Crystal & Space group & Case & Method & Remark & Result \\
\hline
MgDyAlPb2 & P3m1 & - & HISS & - & average DOS within approximately ±0.2 eV of the Fermi level 0.551 states/eV per atom; spin polarisation in the vicinity of the Fermi level -48.47 %; largest atomic spin magnetic moment 4.195 μ_B \\
Ti₂BTe & R-3m & - & LDA (VWN) & - & average DOS within approximately ±0.2 eV of the Fermi level 0.667 states/eV per atom; ⟨vF⟩ 3.243 10⁵ m/s \\
Hf₂TiSe₃Te₃ & P3m1 & at 1.5 GPa & TM & - & average DOS within approximately ±0.2 eV of the Fermi level 0.280 states/eV per atom \\
HfFeIrZn & F-43m & on the lattice of TiFeIrZn & r2SCAN & doubtful: the run may have ended in a false, metastable or unconverged electronic or spin state & average DOS within approximately ±0.2 eV of the Fermi level 0.973 states/eV per atom; ⟨vF⟩ 2.049 10⁵ m/s; spin polarisation in the vicinity of the Fermi level -82.07 %; largest atomic spin magnetic moment 1.428 μ_B \\
VTa₂Mo & P4/mmm & - & WC & - & average DOS within approximately ±0.2 eV of the Fermi level 1.200 states/eV per atom; ⟨vF⟩ 4.675 10⁵ m/s \\
LaZnGe & Imma & - & HSE06 & - & average DOS within approximately ±0.2 eV of the Fermi level 0.465 states/eV per atom \\
WSi₂C₃ & Imm2 & - & HSE06 & - & average DOS within approximately ±0.2 eV of the Fermi level 0.223 states/eV per atom \\
LiIrGa₂ & Fm-3m & - & optB88-vdW & - & average DOS within approximately ±0.2 eV of the Fermi level 0.395 states/eV per atom; ⟨vF⟩ 8.167 10⁵ m/s \\